Computed values

[r²SCAN+rVV10] amorphous Hf2Si2O5N2 network, reaction Si-O + HCl → Si-Cl + H-O of one molecule with one Si-O bond, at one 1.61 Å bond picked for a low transition state, with the attacked Si bonded to 3 O and 1 N, and the leaving O to 2 Si at an angle of 176° to the bond, before the molecule comes (remark: a learned potential made the glass): net Bader charge of the silicon atom under attack = 3.22 e, Bader charge of the leaving oxygen = -1.64 e